Simulation summary

| crystal | space group | theory | magnetic moment [μB per atom] |
|---|---|---|---|
| Co5As | Cmmm | PBEsol | 1.0 |
| RuCo2GeSi2 | P4mm | MS-PBEl | 0.3 |